DFT results

## AlCs<sub>2</sub>Cl<sub>5</sub> (P4/mmm)
r²SCAN results
computed VBM–CBM gap: 4.6 eV

## orthorhombic CsPbBr3 (Pnma), +1.6% uniaxial strain along [010], other dimensions held
DD-r2SCANH results
computed VBM–CBM gap: 4.7 eV

## aluminium antimonide (P4<sub>2</sub>/mnm)
r²SCAN results
computed VBM–CBM gap: 1.1 eV
experimental value: AlSb (phase not stated): band gap 1.6 eV (indirect, approximate absorption edge, optical absorption)

## wolframite-type scandium orthotantalate, ε<sub>biax</sub> = +1.5% in the (010) plane
r²SCAN results
computed VBM–CBM gap: 4.5 eV